First-principles data

manganese substituted for ruthenium at the coincidence-site-lattice (CSL) interface of RuAl(110) and Ti(0001) (most stable site, one solute atom per 1.26 nm², matched at 10:18 surface cells, rotated by 5.3°, Ti strained by -2.2% and -4.2%) was studied in DFT-r2SCAN (remark: an idealized interface, with no sites tried inside the Ti), where its shortest Mn-Al distance from the solute equals 2.66 Å, its shortest Mn-Ru distance from the solute equals 2.86 Å, its Bader charge of the Mn solute equals 0.10 e, its Hirshfeld magnetic moment of the Mn solute equals 3.37 μB and its Voronoi volume of the Mn solute equals 14.0 Å³.